Computed values

| compound | space group | method | result | expt. |
|---|---|---|---|---|
| Cd2YSbO6 | R3, #146 | a calculation of effective masses (r2SCAN on HSE06's structure, without spin-orbit coupling) | minimum eigenvalue of the hole effective-mass tensor 3.43 m0; highest hole effective mass in any crystal direction 6.75 m0; separation ΔE between the top valence band and the next lower band at the hole band edge 0.24 eV; smallest vertical gap to the next band up among states near the conduction band edge 3.62 eV; smallest energy separation to the next band among states near the valence band maximum 0.00 eV | - |
| MgCN2 | R-3m | a calculation of effective masses (r2SCAN on HSE06's structure, without spin-orbit coupling) | minimum eigenvalue of the hole effective-mass tensor 1.43 m0; highest hole effective mass in any crystal direction 1.69 m0; separation ΔE between the top valence band and the next lower band at the hole band edge 0.00 eV; smallest r²SCAN direct gap between the first and second conduction bands near the band edge 3.02 eV; smallest energy separation to the next band among states near the valence band maximum 0.00 eV | - |
| CsGeF3 | R3m, #160 | a calculation of effective masses (r2SCAN on HSE06's structure, without spin-orbit coupling) | minimum eigenvalue of the hole effective-mass tensor 1.06 m0; highest hole effective mass in any crystal direction 1.33 m0; separation ΔE between the top valence band and the next lower band at the hole band edge 3.00 eV; smallest vertical gap to the next band up among states near the conduction band edge 0.00 eV; smallest energy separation to the next band among states near the valence band maximum 3.00 eV; average effective mass of the heavier carrier (r2SCAN) 1.23 m0 | - |
| YGeSbO6 | Cm, #8 | a calculation of effective masses (r2SCAN on HSE06's structure, without spin-orbit coupling) | minimum eigenvalue of the hole effective-mass tensor 1.63 m0; highest hole effective mass in any crystal direction 14.47 m0; separation ΔE between the top valence band and the next lower band at the hole band edge 0.43 eV; smallest vertical gap to the next band up among states near the conduction band edge 2.26 eV; smallest energy separation to the next band among states near the valence band maximum 0.14 eV | - |
| CdSiAs2 | P-42c, #112 | a calculation of effective masses (r2SCAN on HSE06's structure, without spin-orbit coupling) | minimum eigenvalue of the hole effective-mass tensor 0.13 m0; highest hole effective mass in any crystal direction 0.50 m0; separation ΔE between the top valence band and the next lower band at the hole band edge 0.33 eV; smallest vertical gap to the next band up among states near the conduction band edge 0.98 eV; smallest energy separation to the next band among states near the valence band maximum 0.24 eV; energy separation between the CBM and the opposite-spin conduction band edge 0.00 eV | - |
| SiSbH | Cmc21 | a calculation of effective masses (r2SCAN on HSE06+D3's structure, without spin-orbit coupling) | minimum eigenvalue of the hole effective-mass tensor 0.33 m0; highest hole effective mass in any crystal direction 0.48 m0; separation ΔE between the top valence band and the next lower band at the hole band edge 0.24 eV; smallest vertical gap to the next band up among states near the conduction band edge 1.36 eV; smallest energy separation to the next band among states near the valence band maximum 0.00 eV | - |
| SrCsAs | Pnma, #62 | a calculation of effective masses (r2SCAN on HSE06+D3's structure, without spin-orbit coupling) | minimum eigenvalue of the hole effective-mass tensor 2.05 m0; highest hole effective mass in any crystal direction 4.53 m0; separation ΔE between the top valence band and the next lower band at the hole band edge 0.04 eV; smallest vertical gap to the next band up among states near the conduction band edge 0.23 eV; smallest energy separation to the next band among states near the valence band maximum 0.00 eV | - |
| Cd6PtO8 | Fm-3m | a calculation of effective masses (r2SCAN on HSE06's structure, without spin-orbit coupling) | minimum eigenvalue of the hole effective-mass tensor 1.35 m0; highest hole effective mass in any crystal direction 1.35 m0; separation ΔE between the top valence band and the next lower band at the hole band edge 0.00 eV; smallest vertical gap to the next band up among states near the conduction band edge 3.12 eV; smallest energy separation to the next band among states near the valence band maximum 0.00 eV; average effective mass of the heavier carrier (r2SCAN) 1.35 m0 | - |
| rock-salt GaN | - | a calculation of effective masses (r2SCAN on HSE06's structure, without spin-orbit coupling) | minimum eigenvalue of the hole effective-mass tensor 0.63 m0; highest hole effective mass in any crystal direction 0.63 m0; separation ΔE between the top valence band and the next lower band at the hole band edge 2.30 eV; smallest vertical gap to the next band up among states near the conduction band edge 5.00 eV; smallest energy separation to the next band among states near the valence band maximum 0.95 eV | GaN (wurtzite, P63mc): hole mass 0.8 m_e (approximate) |
| MgSb2O6 | P-31m, #162 | a calculation of effective masses (r2SCAN on HSE06's structure, without spin-orbit coupling) | minimum eigenvalue of the hole effective-mass tensor 1.61 m0; highest hole effective mass in any crystal direction 12.81 m0; separation ΔE between the top valence band and the next lower band at the hole band edge 0.66 eV; smallest r²SCAN direct gap between the first and second conduction bands near the band edge 3.37 eV; smallest energy separation to the next band among states near the valence band maximum 0.02 eV | - |
| Mg4CuAsS3 | P3m1, #156 | a calculation of effective masses (r2SCAN on HSE06's structure, without spin-orbit coupling) | minimum eigenvalue of the hole effective-mass tensor 0.22 m0; separation ΔE between the top valence band and the next lower band at the hole band edge 0.00 eV; smallest vertical gap to the next band up among states near the conduction band edge 0.71 eV; smallest energy separation to the next band among states near the valence band maximum 0.00 eV; energy separation between the CBM and the opposite-spin conduction band edge 0.00 eV; depth of the highest opposite-spin valence state below the valence band maximum 0.00 eV | - |
| ZnBeSe2 | Pmc21 | a calculation of effective masses (r2SCAN on HSE06's structure, without spin-orbit coupling) | minimum eigenvalue of the hole effective-mass tensor 0.29 m0; highest hole effective mass in any crystal direction 1.51 m0; separation ΔE between the top valence band and the next lower band at the hole band edge 0.17 eV; smallest vertical gap to the next band up among states near the conduction band edge 0.22 eV; smallest energy separation to the next band among states near the valence band maximum 0.08 eV | - |
| ZrTiN2I2 | Pmm2 | r2SCAN+D4 | minimum eigenvalue of the hole effective-mass tensor 0.17 m0; highest hole effective mass in any crystal direction 1.48 m0; separation ΔE between the top valence band and the next lower band at the hole band edge 0.44 eV; hole effective mass averaged in the layer plane 0.30 m0 | - |
| CrVO4-type AlPO4 | - | a calculation of effective masses (r2SCAN on HSE06's structure, without spin-orbit coupling) | minimum eigenvalue of the hole effective-mass tensor 1.05 m0; highest hole effective mass in any crystal direction 6.34 m0; separation ΔE between the top valence band and the next lower band at the hole band edge 0.74 eV; smallest vertical gap to the next band up among states near the conduction band edge 2.69 eV; smallest energy separation to the next band among states near the valence band maximum 0.00 eV | - |
| monoclinic Cu2SiS3 | Cc | a calculation of effective masses (r2SCAN on HSE06's structure, without spin-orbit coupling) | minimum eigenvalue of the hole effective-mass tensor 0.82 m0; highest hole effective mass in any crystal direction 3.70 m0; separation ΔE between the top valence band and the next lower band at the hole band edge 0.15 eV; smallest vertical gap to the next band up among states near the conduction band edge 0.57 eV; smallest energy separation to the next band among states near the valence band maximum 0.07 eV; energy separation between the CBM and the opposite-spin conduction band edge 0.00 eV | - |
| Zn2Sb3Br | C2/c | a calculation of effective masses (r2SCAN on HSE06's structure, without spin-orbit coupling) | minimum eigenvalue of the hole effective-mass tensor 0.45 m0; highest hole effective mass in any crystal direction 1.50 m0; separation ΔE between the top valence band and the next lower band at the hole band edge 0.14 eV; smallest vertical gap to the next band up among states near the conduction band edge 0.76 eV; smallest energy separation to the next band among states near the valence band maximum 0.01 eV; average effective mass of the heavier carrier (r2SCAN) 0.76 m0 | - |
| InMgPS | Pmn21, #31 | a calculation of effective masses (r2SCAN on HSE06's structure, without spin-orbit coupling) | minimum eigenvalue of the hole effective-mass tensor 0.14 m0; separation ΔE between the top valence band and the next lower band at the hole band edge 0.43 eV; smallest vertical gap to the next band up among states near the conduction band edge 0.55 eV; smallest energy separation to the next band among states near the valence band maximum 0.35 eV; average effective mass of the heavier carrier (r2SCAN) 0.34 m0 | - |
| K2ZrB2O6 | R-3m, #166 | a calculation of effective masses (r2SCAN on HSE06's structure, without spin-orbit coupling) | minimum eigenvalue of the hole effective-mass tensor 1.24 m0; highest hole effective mass in any crystal direction 49.03 m0; separation ΔE between the top valence band and the next lower band at the hole band edge 0.38 eV; smallest r²SCAN direct gap between the first and second conduction bands near the band edge 0.72 eV; smallest energy separation to the next band among states near the valence band maximum 0.32 eV | - |
| AgSbI4 | C2/m | a calculation of effective masses (r2SCAN on HSE06+D3's structure, without spin-orbit coupling) | minimum eigenvalue of the hole effective-mass tensor 0.47 m0; highest hole effective mass in any crystal direction 49.32 m0; separation ΔE between the top valence band and the next lower band at the hole band edge 0.98 eV; smallest vertical gap to the next band up among states near the conduction band edge 0.18 eV; smallest energy separation to the next band among states near the valence band maximum 0.19 eV; energy separation between the CBM and the opposite-spin conduction band edge 0.00 eV | - |
| NbBiO4 | P2/c, #13 | a calculation of effective masses (r2SCAN on HSE06's structure, without spin-orbit coupling) | minimum eigenvalue of the hole effective-mass tensor 0.458 m0; highest hole effective mass in any crystal direction 2.295 m0; separation ΔE between the top valence band and the next lower band at the hole band edge 0.93 eV | - |
| Ca3GeS4 | R3m, #160 | a calculation of effective masses (r2SCAN on HSE06's structure, without spin-orbit coupling) | minimum eigenvalue of the hole effective-mass tensor 0.20 m0; highest hole effective mass in any crystal direction 0.28 m0; separation ΔE between the top valence band and the next lower band at the hole band edge 2.66 eV; smallest vertical gap to the next band up among states near the conduction band edge 0.40 eV; smallest energy separation to the next band among states near the valence band maximum 2.54 eV; maximum electron or hole effective mass over all directions (r2SCAN) 0.34 m0 | - |
| TaBiSr2O6 | P-1, #2 | a calculation of effective masses (r2SCAN on HSE06's structure, without spin-orbit coupling) | minimum eigenvalue of the hole effective-mass tensor 0.69 m0; highest hole effective mass in any crystal direction 1.74 m0; separation ΔE between the top valence band and the next lower band at the hole band edge 0.04 eV; smallest vertical gap to the next band up among states near the conduction band edge 0.24 eV; smallest energy separation to the next band among states near the valence band maximum 0.00 eV; energy separation between the CBM and the opposite-spin conduction band edge 0.00 eV | - |
| SrTiO3 | R-3c | a calculation of effective masses (r2SCAN on HSE06's structure, without spin-orbit coupling) | minimum eigenvalue of the hole effective-mass tensor 1.90 m0; highest hole effective mass in any crystal direction 1.90 m0; separation ΔE between the top valence band and the next lower band at the hole band edge 0.00 eV; smallest vertical gap to the next band up among states near the conduction band edge 0.00 eV; smallest energy separation to the next band among states near the valence band maximum 0.00 eV | - |
| ZnTeO4 | P2/c, #13 | a calculation of effective masses (r2SCAN on HSE06's structure, without spin-orbit coupling) | minimum eigenvalue of the hole effective-mass tensor 1.78 m0; highest hole effective mass in any crystal direction 3.81 m0; separation ΔE between the top valence band and the next lower band at the hole band edge 0.53 eV; smallest r²SCAN direct gap between the first and second conduction bands near the band edge 3.11 eV; smallest energy separation to the next band among states near the valence band maximum 0.26 eV | - |